DFT results

Crystal; Case; Functional; Hirshfeld atomic charge of N [e]; Hirshfeld atomic charge of I [e]; net Hirshfeld spin population at the N site; net Hirshfeld spin population at the I site
gaseous NI⁻; quartet, in loosely held pieces, anion of: nitrogen monoiodide; ωB97X-D3(BJ); -0.16; -0.84; 2.84; 0.16